With r2SCAN, we obtain for the (110) surface of Ba2YNbO6 [Fm-3m] (12.0 Å film) a mean distance to the nearest neighbour of 2.156 Å, a distance between the film's outermost nuclei of 11.35 Å and a shortest distance between two atoms of 1.831 Å.
Calculations on the (111) surface of AuCu3-type YIn3 [Pm-3m] (10.5 Å film) with r2SCAN yield a mean distance to the nearest neighbour of 3.200 Å, a distance between the film's outermost nuclei of 8.336 Å and a shortest distance between two atoms of 3.175 Å.
Calculations on rocksalt hafnium nitride(110) surface (7.9 Å thick film) with PBEsol yield a mean distance to the nearest neighbour of 2.159 Å, a distance between the film's outermost nuclei of 6.181 Å and a shortest distance between two atoms of 2.126 Å.
Calculations on the (100) surface plane of silver sulfide (Ag$_2$S) [#63] (7.0 Å thick film) with PBEsol yield a mean distance to the nearest neighbour of 2.409 Å, a distance between the film's outermost nuclei of 6.152 Å and a shortest distance between two atoms of 2.351 Å.
Calculations on rocksalt niobium carbide(001) surface [#225] (8.9 Å thick film) with PBEsol yield a mean distance to the nearest neighbour of 2.130 Å, a distance between the film's outermost nuclei of 6.743 Å and a shortest distance between two atoms of 2.037 Å.
With r2SCAN, we obtain for CdZnSeTe(11$\bar{2}$0) surface [#160] (4.3 Å thick film) a mean distance to the nearest neighbour of 2.485 Å, a distance between the film's outermost nuclei of 2.635 Å and a shortest distance between two atoms of 2.393 Å.
Calculations on the (001) surface plane of tantalum disilicide (TaSi$_2$) [#70] (8.7 Å thick film) with PBE yield a mean distance to the nearest neighbour of 2.572 Å, a distance between the film's outermost nuclei of 6.737 Å and a shortest distance between two atoms of 2.533 Å.
With PBE, we obtain for B2 TaW(110) surface (4.6 Å thick film) a mean distance to the nearest neighbour of 2.673 Å, a distance between the film's outermost nuclei of 2.188 Å and a shortest distance between two atoms of 2.673 Å.
With r2SCAN, we obtain for the (100) surface of TiTaGe2Si2 [C2] (4.3 Å film) a mean distance to the nearest neighbour of 2.522 Å, a distance between the film's outermost nuclei of 2.515 Å and a shortest distance between two atoms of 2.450 Å.
Calculations on a sheet of TaAsCl [R3m] (2 layers) with PBE+D3(BJ) yield a mean distance to the nearest neighbour of 2.588 Å, a height between the outermost atoms of 10.80 Å and a mean spacing of the layers of 6.964 Å.
With PBEsol, we obtain for a film with its surfaces parallel to the (001) planes of IrGe (~9 Å thick, outermost Ge replaced by Ga) a mean distance to the nearest neighbour of 2.453 Å, a height between the outermost atoms of 7.904 Å and a distance from a replaced site to the nearest atom of the rest of the film of 2.446 Å.
Calculations on a freestanding sheet of Sb$_2$O$_2$BrI [#99] (thickness of 2 layers) with PBE+D3(BJ) yield a mean distance to the nearest neighbour of 2.583 Å, a height between the outermost atoms of 14.50 Å and a mean spacing of the layers of 8.669 Å.
Calculations on GeSiO$_4$(100) surface [#4] (8.8 Å thick film) with PBE yield a mean distance to the nearest neighbour of 1.655 Å, a distance between the film's outermost nuclei of 6.469 Å and a shortest distance between two atoms of 1.609 Å.
Calculations on fcc indium(110) surface (10.1 Å thick film) with PBE yield a mean distance to the nearest neighbour of 3.231 Å, a distance between the film's outermost nuclei of 7.963 Å and a shortest distance between two atoms of 3.230 Å.
Calculations on a freestanding sheet of VReSeS$_3$ with PBE yield a mean distance to the nearest neighbour of 2.379 Å, a height between the outermost atoms of 3.211 Å, a lattice constant a of 3.164 Å, a lattice constant b of 5.493 Å, a mean distance from S to its 3 nearest neighbours of 2.367 Å and a mean distance from Se to its 3 nearest neighbours of 2.501 Å.
Calculations on Al$_2$CS(11$\bar{2}$0) surface [#160] (10.4 Å thick film) with PBE yield a mean distance to the nearest neighbour of 2.016 Å, a distance between the film's outermost nuclei of 9.145 Å and a shortest distance between two atoms of 1.844 Å.